{"formula": "wz-GaN:Mg,Sn with 16.7% Mg and 16.7% Sn as percentages of all cation sites", "case": "zero external stress, random alloy modelled by one Ga₃₂Mg₈Sn₈N₄₈ SQS, no domain walls", "xc": "DFT-LDA", "remark": "not checked against measurements", "elastic constant C11 [GPa]": 303, "elastic constant C12 [GPa]": 124, "elastic constant C13 [GPa]": 97, "elastic constant C33 [GPa]": 318, "elastic constant C44 [GPa]": 79}
{"formula": "wz-GaN:Be,Ge with 25% Be and 25% Ge as percentages of all cation sites", "case": "zero external stress, random alloy modelled by one Ga₂₄Be₁₂Ge₁₂N₄₈ SQS, no domain walls", "xc": "DFT-LDA", "remark": "not checked against measurements", "elastic constant C11 [GPa]": 375, "elastic constant C12 [GPa]": 125, "elastic constant C13 [GPa]": 92, "elastic constant C33 [GPa]": 417, "elastic constant C44 [GPa]": 105}
{"formula": "wz-GaN:Li,Ti with 8.33% Li and 16.7% Ti as percentages of all cation sites", "case": "zero external stress, random alloy modelled by one Ga₃₆Ti₈Li₄N₄₈ SQS, no domain walls", "xc": "HSE06 hybrid DFT", "remark": "not checked against measurements", "elastic constant C11 [GPa]": 304, "elastic constant C12 [GPa]": 124, "elastic constant C13 [GPa]": 101, "elastic constant C33 [GPa]": 302, "elastic constant C44 [GPa]": 84}
{"formula": "Ba-doped polar orthorhombic Hf₀.₅Zr₀.₅O₂ (Pca2₁) with Ba on 6.25% of cation sites and charge-compensating vacancies on 3.12% of O sites", "case": "film orientation (001), biaxial strain 0%, alloy model: one Hf₁₅Zr₁₅Ba₂O₆₂ SQS, domain state: single, tensor axes: 1 = long axis, 3 = P direction from the fluorite reference", "xc": "r²SCAN+rVV10", "remark": "not checked against measurements", "elastic constant C11 [GPa]": 352, "elastic constant C22 [GPa]": 325, "elastic constant C33 [GPa]": 337, "elastic constant C23 [GPa]": 106, "elastic constant C13 [GPa]": 103, "elastic constant C12 [GPa]": 128}